DFT results

formula; symmetry; system; functional; remark; heat of formation [eV/atom]; experimental value
alpha-sodium disulfide; P-62m; -; PBE; -; -0.83; formation enthalpy -412.1 kJ/mol for Na2S2
TiSi2O6; C2; -; r2SCAN; doubtful: it includes the strain energy of another functional's geometry; -3.09; -
ZrPt2Si3; Pmc21; -; PET-OMat-S (machine-learned potential); -; -0.67; -
ordered K0.5Li0.5S; P3m1; -; SevenNet-0+D3(BJ) (machine-learned potential); -; -0.97; -
thallium(III) arsenate; I-4; -; PBEsol; -; -0.98; -
PbMoCSn; P3m1; -; rev-vdW-DF2; -; 0.78; -
silver chromium diselenide; R-3m; -; PET-OMat-S (machine-learned potential); -; -0.30; -
HgTe; P3221; -; PBEsol; -; -0.13; HgTe (F-43m): formation enthalpy -33.9 kJ/mol (298 K)
SrTaNO2; Ama2; -; PBE; doubtful: it includes the strain energy of another functional's geometry; -2.40; -
GaAl3Sb4; Amm2; -; PET-OMat-S (machine-learned potential); -; -0.14; -
In6Mn2PtO8; Fm-3m; -; PBE+U; -; -1.64; -
In2AlGaN4; Pm; -; PET-OMat-S (machine-learned potential); -; -0.42; -
TiGe3O8; Immm; -; PBEsol; doubtful: it includes the strain energy of another functional's geometry; -2.06; -
MgZn2O3; Cmc21; -; PBE+D3(BJ); doubtful: it includes the strain energy of another functional's geometry; -1.83; -
AlGaB2N4; P-42m; -; SCAN; doubtful: it includes the strain energy of another functional's geometry; -0.85; -
ordered Ga0.5Al0.5N; P3m1; -; MACE-MPA-0 (machine-learned potential); -; -0.99; -
Sr2GeVO6; P-3m1; -; r2SCAN+rVV10; doubtful: it includes the strain energy of another functional's geometry; -2.62; -
ordered Ag2Se0.25S0.75; Pm-3m; -; PET-OMat-S (machine-learned potential); -; -0.01; -
InNaO; P-42m; -; MACE-MPA-0 (machine-learned potential); -; -0.84; -
ZrNbO4; P21; -; LDA; -; -3.52; -
AgLi2Sb; Fm-3m; -; r2SCAN; -; -0.43; -
TmNiB4; Pbam; -; PBE; -; -0.56; -
TaNbN2; Amm2; Amm2 order with 58% unlike pairs; r2SCAN; doubtful: it includes the strain energy of another functional's geometry; -1.30; -
SnMoS4; P-6m2; -; r2SCAN+D3(BJ); -; -0.55; -